First-principles data

AgAu$_2$ (P6$_3$/mmc) / GGA-PBEsol / theoretical density 16.22 g/cm^3 / mean distance to the closest neighbouring atom 2.704 angstrom / length of lattice vector a 4.646 angstrom / unit cell dimension c 5.496 angstrom / mean Ag-site bond distance (CN = 11) 2.875 angstrom
SnHfSi$_2$O$_8$ (Pm), (001) plane strained biaxially by +3%, remaining dimensions unchanged / r²SCAN / hole effective mass (harmonic mean over directions) 1.795 mₑ
GeZr$_4$O$_{10}$ (I4/mmm) / GGA-PBEsol / mean atomic volume 10.6 Å3/atom
CuAu-type PtNi / GGA-PBE / DOS near E$_F$ (about ±0.2 eV) 1.509 states/eV per atom / Fermi velocity averaged over the Fermi surface 3.175 10⁵ m/s / spin polarization ratio near the Fermi energy -55.79 %
ordered PbHf$_{0.5}$Ti$_{0.5}$O$_3$ (I4/m), -2.25% biaxial strain parallel to (001) / GGA-PBE / mean atomic volume 13.0 Å3/atom
Ga$_4$Na$_9$ (Cmcm), -4.5% biaxial strain parallel to (001) / r²SCAN+D4 / calculated band gap 0.00 eV
manganese nickel nitride (Pm$\bar{3}$m), uniaxial [001] strain of +0.75% / GGA-PBE / magnetic moment per atom 1.48 μ_B/atom
WSSe (P$\bar{6}$m2), 35% unlike-species pairs, P$\bar{6}$m2 ordering / rev-vdW-DF2 (remark: doubtful: it includes the strain energy of another functional's geometry) / E$_f$ -0.78 eV/atom